Simulation summary

| Crystal | Space group | Theory | Result |
|---|---|---|---|
| NiIn10S10 | Pbam | r²SCAN | nickel 3d occupation number per atom 8.9; VBM-referenced center of mass of the occupied Ni 3d partial DOS -1.47 eV; indium 5s occupation number per atom 1.1; VBM-referenced center of mass of the occupied In 5s partial DOS -4.74 eV; indium 5p occupation number per atom 1.5; sulfur 3p occupation number per atom 4.6 |
| LaMg2Ga6 | Immm | r²SCAN | elastic stiffness C11 109 GPa; elastic stiffness C12 38.0 GPa; elastic stiffness C13 36.9 GPa; elastic stiffness C22 119 GPa; elastic stiffness C23 31.8 GPa; elastic stiffness C33 137 GPa |
| Ta3Mo13 | Amm2 | r²SCAN | interband ε2 at 0.5 eV 50; interband ε2 at 0.75 eV 29; interband ε2 at 1 eV 26; interband ε2 at 1.25 eV 32; interband ε2 at 1.5 eV 34; interband ε2 at 2 eV 29 |
| CaY2PtO6 | P21/c | r²SCAN | closest Pt–O contact distance 2.01 Å; closest Ca–O contact distance 2.22 Å; closest Y–O contact distance 2.24 Å |
| BaGa | R-3m | r2SCAN+rVV10 | optical dielectric constant (real part, 633 nm) -0.94; Im(ε) at 633 nm 16 |
| RbAgCoCl6 | C2 | r2SCAN+U+rVV10 | electron density-of-states effective mass 15 mₑ; effective density of states for electrons at room temperature 1.5e+21 cm⁻³; separation between the lowest conduction band and the next one of the same spin 0.04 eV; mh 6.5 mₑ; mh* (DOS) 10 mₑ; effective density of states in the valence band at room temperature 8.1e+20 cm⁻³ |
| Cs3K3Te4Se2 | P-62m | r2SCAN+rVV10 | cesium 5p occupation number per atom 6.0; VBM-referenced center of mass of the occupied Cs 5p partial DOS -8.38 eV; potassium 3p occupation number per atom 6.0; VBM-referenced center of mass of the occupied K 3p partial DOS -14.19 eV; tellurium 5s occupation number per atom 1.8; VBM-referenced center of mass of the occupied Te 5s partial DOS -10.16 eV |
| MgHfPdPt | F-43m | r²SCAN | interband ε2 at 3 eV 7.2; interband ε2 at 5 eV 8.7 |